[r2SCAN+rVV10] amorphous SiO2 with 4.1 OH per nm², reaction [C2H3O2]* + HfI4 → I* + [C2H3O2]HfI3 at a full inhibitor layer of acetic acid (bound by AcOH + OH* → C2H3O2* + H2O; 3.4 per nm²), 1.45 nm² cell (remark: one patch of a glass that a learned potential made; the slab has a lower form): Bader charge of the reacting Si atom at the transition state = 3.08 e, Bader charge of the reacting O atom at the transition state = -1.32 e, Bader charge of the reacting Hf atom at the transition state = 2.21 e, Bader charge of the reacting I atom at the transition state = -0.47 e
[r2SCAN+rVV10] NH2/NH-terminated amorphous Si3N4 (4.3 NH2/nm², 4.3 NH/nm²), reaction [C2H3O2]* + Hf(NMe2)4 → NMe2* + [C2H3O2]Hf(NMe2)3 (Hf(NMe2)4 = tetrakis(dimethylamido)hafnium) at a full inhibitor layer of acetic acid (bound by AcOH + NH2* → C2H3O2* + NH3; 4.3 per nm²), 1.16 nm² cell (remark: an unconfirmed saddle; one patch of a glass that a learned potential made; the slab has a lower form): Bader charge of the reacting Si atom at the transition state = 3.17 e, Bader charge of the reacting O atom at the transition state = -1.40 e, Bader charge of the reacting Hf atom at the transition state = 2.46 e, Bader charge of the reacting N atom at the transition state = -1.19 e